First-principles data

CH3N(CH3)CHCH2 adsorbed on Al-terminated NiAl(100) by optB88-vdW//rev-vdW-DF2 (remark: the same calculation in rev-vdW-DF2 missed its lab check on binding energies) → harmonic Gibbs free energy of adsorption at 10 Pa and 200 °C -1.02 eV, harmonic Gibbs free energy of adsorption at 10 Pa and 300 °C -0.72 eV, harmonic Gibbs free energy of adsorption at 10 Pa and 400 °C -0.41 eV
Ni(iPr-dad)2 adsorbed on Ni/Si-terminated NiSi(010) (axes b < a < c), iPr-dad: 1,4-diisopropyl-1,4-diazabutadiene by rev-vdW-DF2 (remark: this method missed its lab check on binding energies) → harmonic Gibbs free energy of adsorption at 10 Pa and 200 °C -1.66 eV, harmonic Gibbs free energy of adsorption at 10 Pa and 300 °C -1.31 eV, harmonic Gibbs free energy of adsorption at 10 Pa and 400 °C -0.97 eV
c-C5H6/RuAl(110) (Al/Ru-terminated) by rev-vdW-DF2 (remark: this method missed its lab check on binding energies) → harmonic Gibbs free energy of adsorption at 10 Pa and 200 °C -0.72 eV, harmonic Gibbs free energy of adsorption at 10 Pa and 300 °C -0.44 eV, harmonic Gibbs free energy of adsorption at 10 Pa and 400 °C -0.17 eV
Si-terminated HfSi(210) (lattice constants b < c < a) with adsorbed SiCl₃F by r²SCAN+rVV10//rev-vdW-DF2 (remark: the same calculation in rev-vdW-DF2 missed its lab check on binding energies) → harmonic Gibbs free energy of adsorption at 10 Pa and 200 °C 0.58 eV, harmonic Gibbs free energy of adsorption at 10 Pa and 300 °C 0.82 eV, harmonic Gibbs free energy of adsorption at 10 Pa and 400 °C 1.06 eV
AlCl₃ on the Al/Cu-terminated η2-CuAl(001) surface, with a the longest and b the shortest cell axis by optB88-vdW//rev-vdW-DF2 (remark: the same calculation in rev-vdW-DF2 missed its lab check on binding energies) → harmonic Gibbs free energy of adsorption at 10 Pa and 200 °C -1.02 eV, harmonic Gibbs free energy of adsorption at 10 Pa and 300 °C -0.77 eV, harmonic Gibbs free energy of adsorption at 10 Pa and 400 °C -0.53 eV
Al(CH₃CH(CH₂)CH₃)3 adsorbed on the Al-terminated Ni₂Al₃(101̄1) surface by r²SCAN+rVV10//rev-vdW-DF2 (remark: the same calculation in rev-vdW-DF2 missed its lab check on binding energies; some starts fell apart, so it may be short-lived) → harmonic Gibbs free energy of adsorption at 10 Pa and 200 °C -0.14 eV, harmonic Gibbs free energy of adsorption at 10 Pa and 300 °C 0.15 eV, harmonic Gibbs free energy of adsorption at 10 Pa and 400 °C 0.45 eV
CH3N(CH3)CH2CH2NCH2 adsorbed on Co/Si-terminated CoSi2(110) by rev-vdW-DF2 (remark: this method missed its lab check on binding energies) → harmonic Gibbs free energy of adsorption at 10 Pa and 200 °C -0.97 eV, harmonic Gibbs free energy of adsorption at 10 Pa and 300 °C -0.64 eV, harmonic Gibbs free energy of adsorption at 10 Pa and 400 °C -0.31 eV
SiHI₃ on the Si/Ti-terminated C54 TiSi₂(131) surface (a < b < c setting) by RPBE//rev-vdW-DF2 (remark: the same calculation in rev-vdW-DF2 missed its lab check on binding energies; some starts fell apart, so it may be short-lived) → harmonic Gibbs free energy of adsorption at 10 Pa and 200 °C 0.04 eV, harmonic Gibbs free energy of adsorption at 10 Pa and 300 °C 0.30 eV, harmonic Gibbs free energy of adsorption at 10 Pa and 400 °C 0.56 eV
adsorbed cyclo[C(CH₃)(SiH₃)CHCHCHCH] on Si-terminated ZrSi₂(021) (lattice setting c < a < b) by r²SCAN+rVV10//rev-vdW-DF2 (remark: the same calculation in rev-vdW-DF2 missed its lab check on binding energies) → harmonic Gibbs free energy of adsorption at 10 Pa and 200 °C 0.01 eV, harmonic Gibbs free energy of adsorption at 10 Pa and 300 °C 0.32 eV, harmonic Gibbs free energy of adsorption at 10 Pa and 400 °C 0.64 eV
SiHBr3 adsorbed on Si-terminated Mo5Si3(110) by rev-vdW-DF2 (remark: this method missed its lab check on binding energies) → harmonic Gibbs free energy of adsorption at 10 Pa and 200 °C 0.73 eV, harmonic Gibbs free energy of adsorption at 10 Pa and 300 °C 0.98 eV, harmonic Gibbs free energy of adsorption at 10 Pa and 400 °C 1.23 eV
adsorbed SiClI₃ on the Mo–Si-terminated t-MoSi₂(110) surface (t = tetragonal) by r²SCAN+rVV10//rev-vdW-DF2 (remark: the same calculation in rev-vdW-DF2 missed its lab check on binding energies) → harmonic Gibbs free energy of adsorption at 10 Pa and 200 °C -1.64 eV, harmonic Gibbs free energy of adsorption at 10 Pa and 300 °C -1.37 eV, harmonic Gibbs free energy of adsorption at 10 Pa and 400 °C -1.10 eV
1,3-cyclohexadiene molecule adsorbed on the (100) surface of rhodium, chd: 1,3-cyclohexadiene by optB88-vdW//rev-vdW-DF2 (remark: the same calculation in rev-vdW-DF2 missed its lab check on binding energies) → harmonic Gibbs free energy of adsorption at 10 Pa and 200 °C -1.25 eV, harmonic Gibbs free energy of adsorption at 10 Pa and 300 °C -0.97 eV, harmonic Gibbs free energy of adsorption at 10 Pa and 400 °C -0.69 eV
SiI₃CH₃(ads) on Ti₅Si₃(0001) with Si/Ti termination by r²SCAN+rVV10//rev-vdW-DF2 (remark: the same calculation in rev-vdW-DF2 missed its lab check on binding energies; run without spin, with rev-vdW-DF2's change with spin added; the program warned about an electronic state; some starts fell apart, so it may be short-lived) → harmonic Gibbs free energy of adsorption at 10 Pa and 200 °C -0.44 eV, harmonic Gibbs free energy of adsorption at 10 Pa and 300 °C -0.17 eV, harmonic Gibbs free energy of adsorption at 10 Pa and 400 °C 0.10 eV
Al(iPr-amd)I2 adsorbed on Al-terminated θ-CuAl2(001), iPr-amd: N,N'-diisopropylacetamidinate by rev-vdW-DF2 (remark: this method missed its lab check on binding energies; some starts fell apart, so it may be short-lived) → harmonic Gibbs free energy of adsorption at 10 Pa and 200 °C 0.30 eV
Ir(CH2CHCHCH2)Cp adsorbed on Ir(100) by optB88-vdW//rev-vdW-DF2 (remark: the same calculation in rev-vdW-DF2 missed its lab check on binding energies) → harmonic Gibbs free energy of adsorption at 10 Pa and 200 °C -0.15 eV, harmonic Gibbs free energy of adsorption at 10 Pa and 300 °C 0.12 eV, harmonic Gibbs free energy of adsorption at 10 Pa and 400 °C 0.38 eV
(CH₃)₃CNH₂(ads) on HfN(100) with Hf/N termination by rev-vdW-DF2 (remark: this method missed its lab check on binding energies) → harmonic Gibbs free energy of adsorption at 10 Pa and 200 °C 0.02 eV, harmonic Gibbs free energy of adsorption at 10 Pa and 300 °C 0.28 eV, harmonic Gibbs free energy of adsorption at 10 Pa and 400 °C 0.53 eV